Computed values

Ca8As5S (I-4), neutral vacant As site (site 2 of 2), 28-site supercell by HSE06 → density of states within about 0.4 eV of the Fermi energy 0.100 states/eV per atom
Co3Ga2Ge (cobalt gallium germanide) (Cmmm) by r2SCAN → density of states within about 0.4 eV of the Fermi energy 0.375 states/eV per atom, spin polarization near the Fermi level 21.47 %, maximum site-projected spin moment 0.740 μB
Y2Cu4GaAl3 intermetallic (P-4m2), substitutional Si on the Ga site, substitution level 1/4 by BEEF-vdW → density of states within about 0.4 eV of the Fermi energy 0.483 states/eV per atom
LaRh6Ge3As (P-6m2), Zn substituting for Ge, 1 in 9 by rVV10 → density of states within about 0.4 eV of the Fermi energy 0.420 states/eV per atom
Ti2Ta (P21/m), Nb substituting for Ti (site 1 of 8), 1 in 32 by PBEsol → density of states within about 0.4 eV of the Fermi energy 1.480 states/eV per atom
BaY3Ru intermetallic (P6_3/mmc), neutral vacant Ru site, 30-site supercell by PBEsol → density of states within about 0.4 eV of the Fermi energy 1.023 states/eV per atom
WAl5 intermetallic (P6_322), substitutional Sb on the Al site (site 1 of 3), substitution level 1/30 by PBEsol → density of states within about 0.4 eV of the Fermi energy 0.244 states/eV per atom
NaRuBi2O6 (R3), Se substituting for O (3-fold site), 1 in 18 by SCAN+rVV10 → density of states within about 0.4 eV of the Fermi energy 0.456 states/eV per atom